Q: What does r²SCAN+rVV10 give for tetrakis(tert-butoxo)hafnium adsorbed on a full inhibitor layer of ethanol (bound by EtOH → C2H5O* + ½ H2; 6.7 per nm²) on clean W(110) (surface cell area 1.48 nm²)?
A: The shortest distance from the molecule's H to an inhibitor's H is 2.20 Å, the height of the precursor's Hf above the undisturbed layer's top heavy atom is 3.8 Å and the net Bader charge of the adsorbed molecule is 0.00 e.

Task: estimate the r²SCAN+rVV10 result for tetrakis(dimethylamido)titanium adsorbed on a full inhibitor layer of acetylacetone (enol) (bound by Hacac + NH2* → C5H7O2* + NH3; 3.4 per nm²) on amorphous Si3N4 with 4.3 NH2 and 4.3 NH per nm² (1.16 nm² cell) (remark: one patch of a glass that a learned potential made; the slab has a lower form).
Answer: shortest distance from the molecule's H to an inhibitor's H 2.08 Å, height of the precursor's Ti above the undisturbed layer's top heavy atom 2.7 Å and net Bader charge of the adsorbed molecule 0.02 e

Q: What does r²SCAN+rVV10 give for tetrakis(dimethylamido)hafnium adsorbed on a full inhibitor layer of butylamine (bound by BuNH2 → C4H10N* + ½ H2; 6.1 per nm²) on bare Cu(111) (1.48 nm² cell)?
A: The shortest distance from the molecule's H to an inhibitor's H is 2.32 Å, the height of the precursor's Hf above the undisturbed layer's top heavy atom is 4.4 Å and the net Bader charge of the adsorbed molecule is 0.01 e.

Q: What does r²SCAN+rVV10 give for tricarbonyl(2,3-dimethylbutadiene)ruthenium adsorbed on a full inhibitor layer of butanal (bound by butanal → C4H7O* + ½ H2; 5.6 per nm²) on TiN (100), bare (surface cell area 1.78 nm²)?
A: The shortest distance from the molecule's H to an inhibitor's H is 2.20 Å, the height of the precursor's Ru above the undisturbed layer's top heavy atom is 1.7 Å and the net Bader charge of the adsorbed molecule is 0.00 e.